Crystal & Space group & Case & Functional & Remark & Result \\
\hline
α-quartz O$_2$Si & - & pair made of H at an interstitial site and a S atom occupying an O lattice site, spin state with total moment 1 μB for defect charge 0 and 0 μB for defect charge -1, metastable form of the defect at charge -1 & HSE06 & one charge is never the lowest (negative U); one vibration describes it poorly; such barriers missed their lab check, and real ones can be far lower & classical barrier for electron capture at charge state 0 (configuration-coordinate diagram) 0.03 eV; Marcus electron-capture barrier, q = 0 0.03 eV \\
zinc-blende CdTe & F-43m & Ru on Cd's site, net spin 3 μB at charge +1 and 4 μB at charge 0, in a metastable form at charge +1 & r2SCAN & a lower electronic state was found; such barriers missed their lab check, and real ones can be far lower & classical barrier for electron capture at charge state +1 (configuration-coordinate diagram) 0.56 eV \\
GaInO$_4$Zn & P2/m & pair made of a vacant Zn site and a Ga-on-Zn antisite, ordered cation arrangement, net magnetization 1 μB (q = +2), 0 μB (q = +1) & HSE06 & one charge is never the lowest (negative U); such barriers missed their lab check, and real ones can be far lower & classical barrier for electron capture at charge state +2 (configuration-coordinate diagram) 0.03 eV; Marcus electron-capture barrier, q = +2 0.05 eV; classical h⁺ capture barrier (CCD curve crossing, q$_{initial}$ = +1) 0.02 eV; nonradiative hole capture barrier in the Marcus approximation, charge state +1 before capture 0.03 eV \\
Si-I & - & pair made of O at an interstitial site and F at an interstitial site, N↑ − N↓ equivalent to 0 μB at q = +1 and 1 μB at q = 0 & r2SCAN & one charge is never the lowest (negative U); such barriers missed their lab check, and real ones can be far lower & classical h⁺ capture barrier (CCD curve crossing, q$_{initial}$ = 0) 0.08 eV \\
hexagonal BN & - & B-on-N antisite, N↑ − N↓ equivalent to 1 μB at q = -1 and 0 μB at q = -2 & r2SCAN & one vibration describes it poorly; such barriers missed their lab check, and real ones can be far lower & classical barrier for electron capture at charge state -1 (configuration-coordinate diagram) 0.02 eV; Marcus electron-capture barrier, q = -1 0.02 eV \\
wurtzite GaN & P63mc & Ge on Ga's site next to Mn on Ga's site, net spin 4 μB at charge +1 and 5 μB at charge 0 & DD-r2SCAN & from an extrapolated curve; such barriers missed their lab check, and real ones can be far lower & classical h⁺ capture barrier (CCD curve crossing, q$_{initial}$ = 0) 0.24 eV \\
bixbyite O$_3$Y$_2$ & - & O self-interstitial, N↑ − N↓ equivalent to 1 μB at q = +1 and 0 μB at q = 0 & r2SCAN & the host also self-traps holes; from an extrapolated curve; such barriers missed their lab check, and real ones can be far lower & classical h⁺ capture barrier (CCD curve crossing, q$_{initial}$ = 0) 0.21 eV; nonradiative hole capture barrier in the Marcus approximation, charge state 0 before capture 0.22 eV \\
zincite (OZn) & - & P atom occupying an O lattice site, spin state with total moment 0 μB for defect charge +5 and 1 μB for defect charge +4, metastable form of the defect at charge +5 & HSE06 & it has rearranged away from the named sites; the same atoms are lower as another defect; one charge is never the lowest (negative U); an unsure charge correction; such barriers missed their lab check, and real ones can be far lower & classical h⁺ capture barrier (CCD curve crossing, q$_{initial}$ = +4) 0.00 eV \\
rutile GeO2 & P42/mnm & Ni on Ge's site, net spin 1 μB at charge -1 and 2 μB at charge -2 & DD-r2SCAN & a lower electronic state was found; from an extrapolated curve; such barriers missed their lab check, and real ones can be far lower & classical h⁺ capture barrier (CCD curve crossing, q$_{initial}$ = -2) 0.55 eV \\
beta-Si3N4 & P63/m & C on Si's site next to a vacancy of N, on the N site with 3 Si neighbours at a mean 1.73 Å, net spin 1 μB at charge 0 and 0 μB at charge -1, in a metastable form at charge -1 & HSE06 & from an extrapolated curve; such barriers missed their lab check, and real ones can be far lower & classical h⁺ capture barrier (CCD curve crossing, q$_{initial}$ = -1) 1.28 eV \\
monoclinic O$_2$Zr & - & Pd atom occupying a Zr lattice site, spin state with total moment 1 μB for defect charge -1 and 0 μB for defect charge -2, metastable form of the defect at charge -1 & HSE06 & the carrier changes its orbital on the way; from an extrapolated curve; such barriers missed their lab check, and real ones can be far lower & classical barrier for electron capture at charge state -1 (configuration-coordinate diagram) 0.67 eV \\
cuprite (Cu$_2$O) & - & Cl atom occupying an O lattice site, spin state with total moment 1 μB for defect charge 0 and 0 μB for defect charge -1, metastable form of the defect at charge 0 & r2SCAN & it has rearranged away from the named sites; one charge is never the lowest (negative U); such barriers missed their lab check, and real ones can be far lower & classical barrier for electron capture at charge state 0 (configuration-coordinate diagram) 0.60 eV; Marcus electron-capture barrier, q = 0 0.40 eV; nonradiative hole capture barrier in the Marcus approximation, charge state -1 before capture 0.13 eV \\
alpha-Al2O3 & R-3c & interstitial Cu, net spin 1 μB at charge +2 and 0 μB at charge +1 & DD-r2SCAN & from an extrapolated curve; such barriers missed their lab check, and real ones can be far lower & classical h⁺ capture barrier (CCD curve crossing, q$_{initial}$ = +1) 1.12 eV \\
zinc-blende SZn & - & Pb atom occupying a Zn lattice site, N↑ − N↓ equivalent to 0 μB at q = +2 and 1 μB at q = +1 & HISS & from an extrapolated curve; such barriers missed their lab check, and real ones can be far lower & classical barrier for electron capture at charge state +2 (configuration-coordinate diagram) 1.84 eV \\
rock-salt MgO & - & O self-interstitial, N↑ − N↓ equivalent to 1 μB at q = -1 and 0 μB at q = -2 & r2SCAN & one charge is never the lowest (negative U); the carrier changes its orbital on the way; one vibration describes it poorly; such barriers missed their lab check, and real ones can be far lower & classical barrier for electron capture at charge state -1 (configuration-coordinate diagram) 0.16 eV; Marcus electron-capture barrier, q = -1 0.06 eV; nonradiative hole capture barrier in the Marcus approximation, charge state -2 before capture 0.34 eV \\
monoclinic HfO$_2$ & P2$_1$/c & pair made of a vacant Hf site and a W atom occupying a Hf lattice site, N↑ − N↓ equivalent to 0 μB at q = -2 and 1 μB at q = -3 & r2SCAN & the host also self-traps holes; such barriers missed their lab check, and real ones can be far lower & classical h⁺ capture barrier (CCD curve crossing, q$_{initial}$ = -3) 1.82 eV; nonradiative hole capture barrier in the Marcus approximation, charge state -3 before capture 1.65 eV \\
rutile O$_2$Ti & P4$_2$/mnm & Rh atom occupying a Ti lattice site, spin moment 2 μB at q = +1, 1 μB at q = 0, metastable structure at q = +1 and 0 & HISS & depends on the cell's size; the host also self-traps holes; such barriers missed their lab check, and real ones can be far lower & classical h⁺ capture barrier (CCD curve crossing, q$_{initial}$ = 0) 0.01 eV; nonradiative hole capture barrier in the Marcus approximation, charge state 0 before capture 0.01 eV \\
β-Ga$_2$O$_3$ & C2/m & pair made of a vacant Ga site and a Zr atom occupying a Ga lattice site, at Ga sites with 4 O neighbors (average 1.84 Å) and 4 O neighbors (average 1.84 Å), spin moment 2 μB in the +2 charge state and 1 μB in the +1 charge state & HSE06 & the same atoms are lower as another defect; one charge is never the lowest (negative U); the pair isn't bound at some charges; the carrier changes its orbital on the way; one vibration describes it poorly; the host also self-traps holes; from an extrapolated curve; such barriers missed their lab check, and real ones can be far lower & classical h⁺ capture barrier (CCD curve crossing, q$_{initial}$ = +1) 0.04 eV \\
4H-SiC & P63mc & Al on Si's site next to Si on C's site, on the quasi-cubic site of C and the quasi-cubic site of Si, net spin 1 μB at charge 0 and 0 μB at charge -1 & DD-r2SCAN & the pair isn't bound at some charges; from an extrapolated curve; such barriers missed their lab check, and real ones can be far lower & classical h⁺ capture barrier (CCD curve crossing, q$_{initial}$ = -1) 1.16 eV \\
hexagonal La$_2$O$_3$ & - & Ge atom occupying a La lattice site, spin state with total moment 1 μB for defect charge 0 and 0 μB for defect charge -1, metastable form of the defect at charge 0 & DD-r2SCAN & one charge is never the lowest (negative U); such barriers missed their lab check, and real ones can be far lower & classical barrier for electron capture at charge state 0 (configuration-coordinate diagram) 0.60 eV; Marcus electron-capture barrier, q = 0 0.58 eV \\
ordered Hf$_{0.5}$Zr$_{0.5}$O$_2$ & Pc & vacant Hf site, N↑ − N↓ equivalent to 1 μB at q = -1 and 0 μB at q = -2 & r2SCAN & the host also self-traps holes; from an extrapolated curve; such barriers missed their lab check, and real ones can be far lower & classical h⁺ capture barrier (CCD curve crossing, q$_{initial}$ = -2) 0.01 eV \\
wurtzite AlN & - & Cl atom occupying a N lattice site, spin state with total moment 1 μB for defect charge +1 and 0 μB for defect charge 0, metastable form of the defect at charge 0 & HSE06 & such barriers missed their lab check, and real ones can be far lower & classical barrier for electron capture at charge state +1 (configuration-coordinate diagram) 0.08 eV; Marcus electron-capture barrier, q = +1 0.09 eV \\
bixbyite In$_2$O$_3$ & Ia$\bar{3}$ & pair made of a vacant In site and a Ga atom occupying an In lattice site, 6-fold O-coordinated In site (mean distance 2.19 Å) and 6-fold O-coordinated In site (mean distance 2.19 Å), total magnetic moment 0 μB for q = -1 and 1 μB for q = -2, metastable configuration for q = -1 & HISS & a lower electronic state was found; one charge is never the lowest (negative U); one vibration describes it poorly; the host also self-traps holes; such barriers missed their lab check, and real ones can be far lower & classical h⁺ capture barrier (CCD curve crossing, q$_{initial}$ = -2) 0.27 eV \\
cubic AsGa & - & Fe atom occupying a Ga lattice site, N↑ − N↓ equivalent to 5 μB at q = 0 and 4 μB at q = -1 & HSE06 & such barriers missed their lab check, and real ones can be far lower & classical h⁺ capture barrier (CCD curve crossing, q$_{initial}$ = -1) 0.21 eV; nonradiative hole capture barrier in the Marcus approximation, charge state -1 before capture 0.20 eV \\